First-principles data

| Formula | Case | Theory | Remark | r<sub>min</sub>(V–Mo) measured from the solute [Å] | Bader charge of the V solute [e] | μ<sub>Hirshfeld</sub>(V solute) [μ_B] | Voronoi atomic volume of segregated V [Å^3] |
|---|---|---|---|---|---|---|---|
| V at the Mo(110)/TiN(111) coincidence interface with Ti-terminated TiN | most stable site, solute coverage 1 atom per 0.98 nm², 14:13 coincidence cell, 0.8° rotation, TiN strained 0.2% and -2.7% | r²SCAN | an idealized interface, with no sites tried inside the TiN | 2.64 | 0.75 | 0.00 | 15.3 |